Calculated properties

Crystal	Space group	System	Method	Remark	Result	expt.
CaBaSb	P4/nmm	-	r2SCAN+SOC	-	electronic density of states near the Fermi level (within about 0.2 eV) 1.536 states/eV per atom	-
PdRhLaSbAs	-	(100) surface slab, roughly 9 angstroms thick, using the ordered phase's crystallographic axes	PBEsol	-	electronic density of states near the Fermi level (within about 0.2 eV) 0.620 states/eV per atom	-
HfLa4As5(100) slab	I4	d_slab = 4.7 Å	PBEsol	-	electronic density of states near the Fermi level (within about 0.2 eV) 0.678 states/eV per atom	-
Ga3PtMg	I4mm	-	PBEsol	-	electronic density of states near the Fermi level (within about 0.2 eV) 0.336 states/eV per atom; polycrystalline shear modulus in the Voigt-Reuss-Hill approximation 31.62 GPa; Young's modulus (Voigt–Reuss–Hill average) 84.52 GPa; C11 108.0 GPa; C12 78.16 GPa; C13 52.91 GPa	-
Cr3Fe3GeAs2	P-62m	(10-10) surface, 20.4 Å film	HISS	-	electronic density of states near the Fermi level (within about 0.2 eV) 0.117 states/eV per atom; electron spin polarization in an energy window around E_F 92.91 %; max. atomic spin moment m_s 3.647 μB	-
TiTa2Si2	P4/mbm	(100) surface, 6.6 Å film	HSE06	-	electronic density of states near the Fermi level (within about 0.2 eV) 0.648 states/eV per atom	-
MgSc2Br6	C2/m	sheet, 3 layers	LDA	-	electronic density of states near the Fermi level (within about 0.2 eV) 0.643 states/eV per atom	-
ZnPdIrCa2(100) slab	Imm2	d_slab = 4.2 Å	r2SCAN	-	electronic density of states near the Fermi level (within about 0.2 eV) 0.540 states/eV per atom	-
Mn2As (dimanganese arsenide)	-	(110) surface slab, t ≈ 8 Å, outermost Mn atoms replaced with Cu	PBEsol	doubtful	electronic density of states near the Fermi level (within about 0.2 eV) 0.403 states/eV per atom; electron spin polarization in an energy window around E_F -10.05 %; max. atomic spin moment m_s 3.043 μB	-
SrAuP	I41md	(100) surface, 10.7 Å film	rev-vdW-DF2	-	electronic density of states near the Fermi level (within about 0.2 eV) 0.265 states/eV per atom	-
L12 FeNi3	-	-	optPBE-vdW	-	electronic density of states near the Fermi level (within about 0.2 eV) 0.782 states/eV per atom; ⟨v_F⟩ 2.777 10⁵ m/s; electron spin polarization in an energy window around E_F -61.31 %; max. atomic spin moment m_s 2.804 μB	ordered moment 2.99 μB (Cu3Au type, for Fe, ordered state)
CuPd2Zr(100) slab	I4/mmm	d_slab = 5.9 Å	r2SCAN	-	electronic density of states near the Fermi level (within about 0.2 eV) 1.063 states/eV per atom	-